Simulation summary

Within r2SCAN+U, orthorhombic Rh2MnO4 (space group No. 62) is found to have a magnetization M of 0.00 μB per atom.

orthorhombic ordered Hf0.5Ti0.5O2 (space group No. 18) was studied in r2SCAN+rVV10, where its rigidity modulus equals 90 GPa and its modulus of elasticity equals 239 GPa.

trigonal Ir2AgTe4 (space group No. 164) was studied in r2SCAN+rVV10, where its magnetization M equals 0.00 μB per atom.

Within r2SCAN+rVV10, K3Lu(AsO4)2 (space group P-3m1) is found to have a mean atomic volume of 15.2 Å3/atom.

monoclinic SnTi2O6 (space group No. 12) was studied in B3LYP, where its magnetization M equals 0.00 μB per atom.

Within rev-vdW-DF2, AlGeSe3 (space group R-3) is found to have a magnetization M of 0.00 μB per atom.

The (001) surface of K2MgTiSi2 (space group P-4m2) was studied in DFT (r2SCAN), where its ionization potential (IP) equals 1.57 eV.

Within DFT (r2SCAN), SrPbLuTaO6 (space group P21) is found to have a rigidity modulus of 70 GPa and a modulus of elasticity of 176 GPa.

A (11-20)-oriented surface of trigonal SnIn2 (space group No. 164) was studied in r2SCAN+rVV10 (remark: perhaps lowered by a distortion), where its surface energy σ equals 0.53 J/m^2.

Within hybrid DFT (HSE06), tetragonal ordered Ga0.2Al0.8N (space group No. 119) is found to have a calculated band-gap energy of 4.43 eV.

hexagonal Ga3In2O7 (space group No. 194) was studied in DFT (r2SCAN), where its crystallographic density D_x equals 6.35 g/cc, its decomposition energy (negative if stable) equals 102 meV atom⁻¹, its cohesive energy of the solid equals 4.61 eV/atom and its Fermi-level density of states equals 0.07 per eV per atom.

Within r2SCAN+U, Pt2TiO6 (space group P-31m) (temperature: 300) is found to have a c-axis lattice thermal conductivity at 300 K from the Boltzmann transport equation with r2SCAN+U of 20.84 W/(m K).